Calculated properties

We ran DFT (r2SCAN) on Cr3Ga4 (space group C2/m) and found that its elastic stiffness constant C46 is 8.9 GPa.